Calculated properties

HfO$_2$ on SiO$_2$ (both amorphous, model 2), Hf atom (bonded to 5 O at 1.95 to 2.10 Å; 6.1 Å into the amorphous HfO2 from the interface) in a stack by r2SCAN ΔSCF on HSE06 geometries (remark: atoms' shifts narrowly missed their lab check; one small model of the interface; the frozen core made Hf's shifts 21% too large in test molecules) -> Hf 4f CLS vs. mean BE inside a-HfO$_2$ -0.45 eV
baddeleyite-type hafnium(IV) oxide, O$_\text{i}$-Ti$_\text{Hf}$, charge -2, on the O site with 3 Hf at 2.04 to 2.14 Å, atom: Hf with 8 O at 2.05 to 2.37 Å, 1.9 Å from the defect by r2SCAN ΔSCF (remark: such values missed their lab check, which had only other elements; the frozen core may make Hf's shifts 10 to 20% too large) -> ΔBE(Hf 4f) vs. defect-free bulk -0.59 eV, initial-state contribution to the Hf 4f core-level shift relative to the perfect crystal -0.52 eV, final-state contribution to the Hf 4f core-level shift relative to the perfect crystal -0.07 eV
amorphous HfO2 between TiN(001) electrodes with 5.2 more O per nm², Hf atom (bonded to 7 O at 2.03 to 2.82 Å; 3.0 Å from the defect's centre; 2.8 Å into the amorphous HfO2 from the electrode's outer plane) at F on N's site (in the electrode's outer plane) in a stack by LAK ΔSCF on r2SCAN geometries (remark: atoms' shifts narrowly missed their lab check; one small model of the interface; the stack has a lower, rebuilt form; includes a wider rearrangement of the stack; atoms move off their sites; a final state screened by an electron from the metal, up to 1 eV under the poorly screened one; the shift's zero is unsure by a few tenths of an eV; the frozen core made Hf's shifts 21% too large in test molecules) -> Hf 4f XPS peak shift toward higher binding energy relative to the mean line of defect-free a-HfO$_2$ at 3–5.5 Å from the metal 0.31 eV